First-principles data

crystal & symmetry & theory & remark & top zone-centre optical mode [cm^-1] \\
\hline
ordered Ba$_{1.5}$Sr$_{0.5}$PbO$_3$ & P$\bar{3}$m1, No. 164 & SevenNet-0 (machine-learned potential) & without LO-TO splitting & 587 \\
BaCaPH & P6$_3$mc, No. 186 & optB88-vdW & without LO-TO splitting & 931 \\
C$_6$Br$_4$S$_4$ & P2$_1$/c, No. 14 & r2SCAN+D3(BJ) & without LO-TO splitting & 1591 \\
CdGaAsSe & R3m, No. 160 & PET-OMat-S (machine-learned potential) & without LO-TO splitting & 231 \\
MgIrLi$_2$ & I4/mmm, No. 139 & optB86b-vdW & without LO-TO splitting & 438 \\
Sc$_2$NbSb & P4/mmm, No. 123 & PET-OMat-S (machine-learned potential) & without LO-TO splitting & 240 \\
NaLi$_2$AcP$_2$ & P$\bar{3}$m1, No. 164 & PET-OMat-S (machine-learned potential) & without LO-TO splitting & 363 \\
LaOs2Ge2 & I4/mmm & r²SCAN & without LO-TO splitting & 265 \\
Cr3Ni & Pm-3n & MEAM (force field) & without LO-TO splitting & 440 \\
TiNi$_3$SiGe & P$\bar{6}$m2, No. 187 & PET-OMat-S (machine-learned potential) & without LO-TO splitting & 420 \\
Sc$_5$AsS$_4$ & Immm, No. 71 & GGA-PBEsol & without LO-TO splitting & 325 \\
Y2Al3 & Cmcm & PET-OMat-S (machine-learned potential) & without LO-TO splitting & 363 \\
Cd$_6$HgS$_7$ & R3m, No. 160 & PET-OMAD-S+D3(BJ) (machine-learned potential) & without LO-TO splitting & 306 \\
WSi7C8 & P3m1 & PET-OMat-S (machine-learned potential) & without LO-TO splitting & 897 \\
YPd5Al4 & P4/mmm & GGA-PBEsol & without LO-TO splitting & 326 \\
NiPd3InSn & P3m1 & MACE-MPA-0 (machine-learned potential) & without LO-TO splitting & 178 \\